Simulation summary

Compound, Case, Functional, Remark, Result
free pair of neutral scandium and antimony atoms, "state: lowest found, energy reference: free atoms", scalar-relativistic MP2, not checked against measurements, energy relative to the separated atoms at R = 0.25 Å 10967.7 eV; energy relative to the separated atoms at R = 0.3 Å 7134.3 eV; energy relative to the separated atoms at R = 0.35 Å 4810.3 eV; energy relative to the separated atoms at R = 0.4 Å 3377.3 eV; energy relative to the separated atoms at R = 0.45 Å 2453.5 eV; energy relative to the separated atoms at R = 0.5 Å 1835.0 eV
free pair of neutral indium and cesium atoms, "state: lowest found, energy reference: free atoms", scalar-relativistic MP2, not checked against measurements, energy relative to the separated atoms at R = 1 Å 312.1 eV; energy relative to the separated atoms at R = 1.1 Å 202.8 eV; energy relative to the separated atoms at R = 1.2 Å 135.1 eV; energy relative to the separated atoms at R = 1.3 Å 92.20 eV; energy relative to the separated atoms at R = 1.4 Å 64.16 eV; energy relative to the separated atoms at R = 1.5 Å 45.26 eV
free pair of neutral potassium and bromine atoms, "state: lowest found, energy reference: free atoms", scalar-relativistic Hartree-Fock, not checked against measurements, energy relative to the separated atoms at R = 0.5 Å 1252.9 eV; energy relative to the separated atoms at R = 0.6 Å 709.0 eV; energy relative to the separated atoms at R = 0.7 Å 441.6 eV; energy relative to the separated atoms at R = 0.8 Å 291.6 eV; energy relative to the separated atoms at R = 0.9 Å 197.1 eV; energy relative to the separated atoms at R = 1 Å 133.4 eV
free pair of neutral nitrogen and bromine atoms, "state: lowest found, energy reference: free atoms", scalar-relativistic r2SCAN, not checked against measurements, energy relative to the separated atoms at R = 0.125 Å 11490.7 eV; energy relative to the separated atoms at R = 0.15 Å 8270.6 eV; energy relative to the separated atoms at R = 0.2 Å 4751.0 eV; energy relative to the separated atoms at R = 0.25 Å 3046.1 eV; energy relative to the separated atoms at R = 0.3 Å 2065.1 eV; energy relative to the separated atoms at R = 0.35 Å 1412.8 eV
free pair of neutral carbon and argon atoms, "state: lowest found, energy reference: free atoms", scalar-relativistic Hartree-Fock, not checked against measurements, energy relative to the separated atoms at R = 0.1 Å 8162.1 eV; energy relative to the separated atoms at R = 0.125 Å 5749.4 eV; energy relative to the separated atoms at R = 0.15 Å 4266.9 eV; energy relative to the separated atoms at R = 0.2 Å 2582.3 eV; energy relative to the separated atoms at R = 0.25 Å 1663.6 eV; energy relative to the separated atoms at R = 0.3 Å 1112.8 eV
an isolated pair of neutral Ge and I atoms, "lowest electronic state found, relative to the separate atoms", scalar-relativistic PBE0, not checked against measurements, energy relative to the separated atoms at R = 0.7 Å 819.1 eV; energy relative to the separated atoms at R = 0.8 Å 498.8 eV; energy relative to the separated atoms at R = 0.9 Å 305.4 eV; energy relative to the separated atoms at R = 1 Å 191.6 eV; energy relative to the separated atoms at R = 1.1 Å 123.9 eV; energy relative to the separated atoms at R = 1.2 Å 81.89 eV
free pair of neutral nitrogen and arsenic atoms, "state: lowest found, energy reference: free atoms", scalar-relativistic PBE0, not checked against measurements, energy relative to the separated atoms at R = 0.9 Å 58.41 eV; energy relative to the separated atoms at R = 1 Å 31.96 eV; energy relative to the separated atoms at R = 1.1 Å 15.50 eV; energy relative to the separated atoms at R = 1.2 Å 5.643 eV; energy relative to the separated atoms at R = 1.3 Å 0.018 eV; energy relative to the separated atoms at R = 1.4 Å -2.953 eV
an isolated pair of neutral P and Sr atoms, "lowest electronic state found, relative to the separate atoms", scalar-relativistic Hartree-Fock, not checked against measurements, energy relative to the separated atoms at R = 1.8 Å 6.998 eV; energy relative to the separated atoms at R = 2 Å 3.610 eV; energy relative to the separated atoms at R = 2.2 Å 1.771 eV; energy relative to the separated atoms at R = 2.4 Å 0.438 eV